Calculated properties

r2SCAN on HSE06 geometries gives a vacancy of C in C [Fd-3m] (charge -1, spin 3/2, about Td symmetry) (remark: such values missed their lab check; not corrected for spin contamination; values under 150 MHz may be the supercell's) a zero-field splitting D (spin-spin part only) of 0.00 MHz and a size of the zero-field splitting E (spin-spin part only) of 0.00 MHz.